Computed values

K2Li2TiSe4 [C222, #21] by r2SCAN => mean atomic volume 27 Å3/atom